Calculated properties

| Crystal | Method | Interface energy E_int [J m⁻²] |
|---|---|---|
| GdSi on AlGaSb2(001) | r²SCAN | 0.14 |